| formula | case | functional | remark | result |
|---|---|---|---|---|
| β-Si3N4(0001) with 6.0 NH2 and 6.0 NH per nm² | band of the antisymmetric Si-N stretch of NH bonded to two Si (3 modes per cell) at the reacting site before the step N-H* + HfI4 → N-HfI3* + HI, 1.5 nm² cell | rev-vdW-DF2 | not checked against measurements; less sure, as it couples to atoms that were held | surface-normal component of the infrared intensity per cell 9.8 km/mol |
| Si(100)-(2×1), with one H on each dimer atom | band of the antisymmetric C-H stretch of CH3 bonded to C (12 modes per cell) at the reacting site after the step Si-H* + Hf(NEt2)4 → Si-Hf(NEt2)3* + HNEt2, 1.2 nm² cell | GGA-PBEsol | not checked against measurements; the product may have lower forms; rough, from few k-points | infrared band strength per cell, summed over the two in-plane axes 220 km/mol |
| α-cristobalite SiO<sub>2</sub>(101) surface with 4.9 single silanol groups per nm² | band of the torsion of OH bonded to Si (one mode per cell) at the reacting site before the step O-Ru(C5H5)(CO)2* + H2O → O-Ru(OH)(CO)2* + CpH (earlier: RuCpEt(CO)2 binds at O-H and loses Et as C2H6), cell area 1.6 nm² | GGA-PBEsol | not checked against measurements; less sure, as it couples to atoms that were held | surface-normal component of the infrared intensity per cell 1.5 km/mol |
| p(2×2)-O on Ru(0001) at a quarter monolayer in hcp hollows | band of the bend of CH bonded to two C and Pt (the 6th highest in wavenumber of 7 such; 2 modes per cell) at the reacting site after the step Pt(MeCp)Me3 → Pt(MeCp)Me2* + Me*, cell area 1.0 nm² | rev-vdW-DF2 | not checked against measurements; the product may have lower forms | surface-normal component of the infrared intensity per cell 4.2 km/mol |
| bare (110)-oriented Mo | band of the wag of CH2 bonded to C and three Mo (mixed with the wag of CH2 bonded to C and two Mo; one mode per cell) at the reacting site after the step Et* → CH2=CH2* + H* (earlier: Et is adsorbed alone), cell area 1.1 nm² | rev-vdW-DF2 | not checked against measurements; the product may have lower forms | surface-normal component of the infrared intensity per cell 0.0 km/mol |
| Ge(100)-(2×1), with one OH and one H on each dimer, and every OH on the same side of the row | band of the symmetric Si-C stretch of CH3 bonded to Si (one mode per cell) at the reacting site after the step O-H* + SiMe3(NMe2) → O-SiMe3* + HNMe2, 1.3 nm² cell | rev-vdW-DF2 | not checked against measurements; the product may have lower forms | surface-normal component of the infrared intensity per cell 0.6 km/mol |
| a-InGaZnO<sub>4</sub> surface at a coverage of 6.9 OH/nm² | band of the Mo-O stretch of O bonded to Ga and Mo (mixed with the Ga-O stretch of O bonded to Ga and Mo; bend of OH bonded to two Zn; one mode per cell) at the reacting site before the step O-H* + O-MoO2Cl* → (O)2MoO2* + HCl (earlier: MoO2Cl2 binds at O-H and loses Cl as HCl), cell area 1.2 nm² | rev-vdW-DF2 | not checked against measurements; one small patch, and a learned potential made the glass | surface-normal component of the infrared intensity per cell 8.9 km/mol |
| hydroxylated monoclinic HfO2(-111), with 2.3 terminal OH and 2.3 bridging OH per nm² | band of the rock of CH3 bonded to C (mixed with the twist of CH2 bonded to C and Ga; bend of OH bonded to Ga and Hf; 4 modes per cell) at the reacting site after the step O-H* + GaEt3 → O-GaEt2* + C2H6, 1.3 nm² cell | GGA-PBEsol | not checked against measurements; the product may have lower forms; rough, from few k-points | infrared band strength per cell, summed over the two in-plane axes 200 km/mol |
| bare (111)-oriented Al | band of the rock of CH3 bonded to Si (the 3rd highest in wavenumber of 3 such; one mode per cell) at the reacting site before the step SiMe3* → SiMe2* + Me* (earlier: SiMe3(NMe2) dissociates at its bond to NMe2), cell area 1.1 nm² | GGA-PBEsol | not checked against measurements | surface-normal component of the infrared intensity per cell 0.0 km/mol |
| hydroxylated alpha-Al<sub>2</sub>O<sub>3</sub> (0001) carrying 15.3 × 10¹⁴ bridging OH/cm² | band of the antisymmetric C-H stretch of CH3 bonded to Si (the lower in wavenumber of 2 such; 2 modes per cell) at the reacting site after the step O-H* + O-SiMe2(NMe2)* → (O)2SiMe2* + HNMe2 (earlier: SiMe2(NMe2)2 binds at O-H and loses NMe2 as HNMe2), cell area 1.4 nm² | GGA-PBEsol | not checked against measurements; the product may have lower forms | surface-normal component of the infrared intensity per cell 7.0 km/mol |
| bare (110)-oriented W | band of the bend of CH bonded to two C and three W (mixed with the C-C stretch of CH bonded to two C and two W; bend of CH bonded to two C and W; the 2nd highest in wavenumber of 3 such; one mode per cell) at the reacting site after the step RuCp2 → Ru(C5H5)* + C5H5*, cell area 1.1 nm² | r²SCAN+rVV10 | not checked against measurements; the product may have lower forms | surface-normal component of the infrared intensity per cell 0.0 km/mol |
| Ir(111) with 0.25 ML of O in fcc hollows, (2×2) | band of the bend of CH bonded to two C and Ru (mixed with the bend of OH bonded to two Ir; the 7th highest in wavenumber of 7 such; one mode per cell) at the reacting site after the step RuCp2 → C10H9Ru* + H* (RuCp2 dissociates at a C-H bond of a ring), cell area 1.0 nm² | r²SCAN+rVV10 | not checked against measurements; the product may have lower forms | surface-normal component of the infrared intensity per cell 3.5 km/mol |